Calculated properties

FePtPdNi5 [Pmmm], neutral Pt-on-Pd antisite, 32-atom cell; DFT (PBEsol); density of states within about 0.4 eV of the Fermi level 1.203 states/eV per atom; spin polarisation near the Fermi level -48.00 %; net spin moment of the cell 26.87 μB; largest spin moment on one atom 2.957 μB
MgNb2Ir3 [P4/mmm], (101) surface, 11.3 Å film; mBEEF; density of states within about 0.2 eV of the Fermi level 0.655 states/eV per atom